Calculated properties

A surface Hf atom (bonded to 6 O, and to O of the adsorbate; 1.3 Å below the adsorbate-free surface's top heavy atom) beside intact adsorbed AlMe2(OiPr) on HfO2(-111) (monoclinic, clean surface) (coverage 0.76 per nm²) was studied in HSE06 ΔSCF on r2SCAN+rVV10 geometries (remark: its lab check passed, but had no case like this; its calibration, in a metal, may not carry over; less sure for a transition metal in a compound), where its binding energy E_b of the hafnium 4f7/2 level with respect to the vacuum level of the surface without adsorbates (calibrated to one measured line) equals 21.62 eV.
Within hybrid DFT (HSE06), S on O's site next to interstitial Na in alpha-quartz SiO2 (P3221) (charge 0, spin 1/2, about C1 symmetry, nucleus: Si with 4 O at 1.59 to 1.62 Å, 3.14 Å from the atom with the most spin) is found to have an integrated spin magnetization in the atom's Voronoi volume of 0.012 electrons, a s-orbital spin population in the atom's PAW sphere of 0.005 electrons, a local p-channel spin population (PAW-sphere projection) of 0.006 electrons and a d-orbital spin population in the atom's PAW sphere of 0.002 electrons.
Within PBEsol on r2SCAN geometries, cobalt replacing aluminum (Co_{Al}) in AlSc (Pm-3m, cubic) (rich limits set by the pure elements or spontaneous vacancies, ignoring other compounds) (remark: not checked against measurements) is found to have a Co impurity formation energy in the Sc-rich limit, referenced to bulk Co of -0.55 eV and a Co impurity formation energy in the Al-rich limit, referenced to bulk Co of 0.38 eV.
Within hybrid DFT (HSE06), La on Zr's site next to W on Hf's site in HfZrO4 (Pc) (polar orthorhombic phase, Hf and Zr in alternate (001) planes, charge -1, spin 1, about C1 symmetry, nucleus: Hf with 7 O at 2.02 to 2.26 Å, 3.47 Å from the atom with the most spin) (remark: hardly checked against measurements for such a metal; the isotropic part lacks core polarization) is found to have a ¹⁷⁷Hf Fermi contact hyperfine interaction of 5.48 MHz and an axial part (A∥ − A_iso)/2 of the ¹⁷⁷Hf hyperfine tensor of 0.26 MHz.
Within HSE06 ΔSCF on r2SCAN+rVV10 geometries, a surface Ga atom (bonded to 3 N, and to F of the adsorbate; 0.2 Å above the adsorbate-free surface's top heavy atom; one of 3 alike) beside reacted NF3 (split into N2 (with N from the slab, on Ga) and 3 × F (on Ga)) on clean GaN(10-10) (coverage 1.01 per nm²) (remark: its lab check passed, but had no case like this; other products may be lower) is found to have an E_B(Ga 2p3/2) − E_B(substrate Ga 2p3/2) of 0.91 eV.
Within rev-vdW-DF2, adsorbed CH2CH2OH on Ru(0001) bearing 1.3 preadsorbed 2,4-dimethylpentadienyl (dmpd) groups per nm² (1.59 nm² cell, dmpd: 2,4-dimethylpentadienyl) (remark: this method missed its lab check on clean surfaces; the clean surface's cell may differ in width) is found to have a coverage-induced change in adsorption energy from the clean surface (positive if weaker) of 0.17 eV.
Within r2SCAN+rVV10, Mo(CO)6 adsorbed on the clean β-Si3N4(0001) surface (coverage 0.67 per nm², intact) (remark: the surface is metastable, as it has a lower form; at best metastable, as a reacted form is lower in r2SCAN+rVV10) is found to have a net Bader charge of the adsorbate of -0.24 e and a vacuum level shift ΔE_vac due to adsorption of -0.14 eV.
An O atom (bonded to 1 Ga and 2 Zn at 1.87 to 1.95 Å) in amorphous Ga-Zn oxide (Ga:Zn = 2:1) (defect-free, quenched sample 8) was studied in HSE06 on r2SCAN geometries (remark: such values missed their lab check; a learned potential made the glass), where its ¹⁷O quadrupolar coupling constant C_Q equals 5.35 MHz.
interstitial In near the interface of amorphous HfO2 on amorphous InGaZn4O7 (6.8 Å into the amorphous InGaZn4O7 from interface 1, bonded to 5 O at charge +3) was studied in TASK (remark: one site in one model; shallow levels aren't counted; includes a wider rearrangement of the stack; the defect moves or rebonds away from this site), where its q for E_VBM ≤ E_F ≤ E_CBM in a-InGaZn4O7 equals 3 e.
Within rev-vdW-DF2, the band of the Si-Si stretch of SiH3 bonded to Si (mixed with the motion of the slab's own bonds; 2 modes per cell) at the reacting site after the step Si2H6(g) → SiH3* + SiH3* (at two neighbouring top atoms (bare Si and bare Si)) on otherwise H-covered Si(111) (1.2 nm² cell) (remark: not checked against measurements; the product may have lower forms) is found to have an I_IR per cell (E ⊥ surface) of 0.1 km/mol.
A Ga atom (bonded to 4 O; 3.20 Å from the defect) at interstitial H (charge +1; as a hydroxyl; nearest metals Ga at 2.5 Å, Ga at 2.5 Å, Ga at 2.8 Å, Ga at 2.9 Å and Ga at 3.2 Å) in non-crystalline Ga2O3 was studied in LAK on r2SCAN geometries (remark: such values missed their lab check; a learned potential made the glass; includes a lasting rearrangement of the glass), where its ⁷¹Ga quadrupole coupling constant (C_Q) equals -13.6 MHz.
Within DFT (r2SCAN), Cr at the Σ13 (510) symmetric tilt grain boundary about [001] in bcc Mo (one solute atom per 0.76 nm²) (remark: only its sign was checked against measurements) is found to have a Rice-Wang change in work of separation per solute atom, solute left in its as-cleaved position (negative if embrittling) of -0.38 eV and a W_sep(segregated) − W_sep(clean), as-cleaved solute position of -0.08 J m⁻².